Computed values

We ran DD-RSH-CAM on a substitutional K impurity at the C site (K_{C}) in 4H-SiC (P6₃mc, No. 186) (at the 2b Wyckoff position with 4 Si nearest neighbours, average distance 1.88 Å) (remark: a charge may not be stable) and found that its donor level (0/+1) above Ev is 2.39 eV, its donor level (0/+1) below Ec is 0.95 eV, its acceptor level (-1/0) above Ev is 2.51 eV and its acceptor level (-1/0) below Ec is 0.83 eV.
We ran one-shot HSE06 on r2SCAN+rVV10 orbitals and geometries on a free-standing (001) film of 8 cation layers cut from anatase (I41/amd) TiO2 (bare) (remark: not checked against measurements) and found that its E_surf (mean of both faces) is 1.08 J m⁻².
When N migration by the vacancy mechanism in β-Ga2O3 (C2/m) (path: the lowest for long-range travel along one line, on O's site, paired with a vacancy of O, charge -1) is calculated with r²SCAN (remark: a rival form or path lies close; a doubtful electronic state; not checked against measurements), the migration barrier at a hydrostatic volumetric strain of -1.5% is 3.982 eV, the migration barrier at a hydrostatic volumetric strain of +1.5% is 3.854 eV, the migration energy at -2% biaxial strain in the (001) plane is 3.992 eV, the migration energy at +2% biaxial strain in the (001) plane is 3.689 eV, the hopping barrier at ε = -1% under uniaxial stress σ ∥ [100] is 3.859 eV and the hopping barrier at ε = +1% under uniaxial stress σ ∥ [100] is 3.982 eV.
We ran r2SCAN on r2SCAN+rVV10 geometries on a C atom (in C9H17N2Zr; bonded to 3 H and N; one of 4 alike) of reacted ZrCp(NMe2)3 (split into C9H17N2Zr (on O) and C2H6N (on Si)) on surface of dried amorphous SiO₂, with exposed Si atoms under strain and 1.4 free OH per square nanometre (coverage 0.69 × 10¹⁴ cm⁻²) (remark: one small patch, and a learned potential made the glass; the surface is metastable, as it has a lower form; other products may be lower) and found that its Q_Bader of C (ground state) is 0.37 e, its q_Bader(C) with the core hole (hole charge included) is -0.78 e, its adsorbate Bader electron gain in the core-hole state (overstates charge transfer) is 0.07 and its initial-state ΔBE(C 1s) range across like atoms (max − min) is 0.22 eV.
When an O atom (bonded to 3 In; 2.95 Å from the defect) at an O vacancy (charge +2; the missing O was bonded to 1 In, 1 Ga and 1 Zn; nearest metals Ga at 2.1 Å, Zn at 2.1 Å, In at 2.3 Å, In at 3.7 Å and In at 3.8 Å) in amorphous indium gallium zinc oxide with an atomic ratio of In:Ga:Zn = 2:1:1 is calculated with LAK on r2SCAN geometries (remark: such values missed their lab check; a learned potential made the glass), the ¹⁷O C_Q is 4.87 MHz.
When gaseous GeS (name: germanium monosulfide) is calculated with B2GP-PLYP-D3(BJ)//ωB97X-D3(BJ), the first vertical ionization energy is 10.25 eV.
When the reaction imidazole → C3H3N2* + H* (by C-H scission) on W(110) (clean surface) (1.13 nm² supercell) is calculated with r2SCAN+rVV10, the C–H separation at the saddle point for the bond that breaks is 1.51 Å and the lower bound on the magnitude of the imaginary vibrational frequency at the transition state is 1128 cm-1.
When the removal of one surface atom as ZnCl2(g) on InGaZnO₄ (amorphous, initially bare) after 2-for-1 substitution of Cl for O at 3.4 O sites per square nanometer (1.16 nm² surface cell) is calculated with r2SCAN+rVV10 (remark: not checked against measurements; a rebuilt layer, which a real surface needn't reach; an upper bound; one patch of a glass that a learned potential made), the energy cost of removal at the easiest site found, with any ligands abstracted from the surface is 2.62 eV.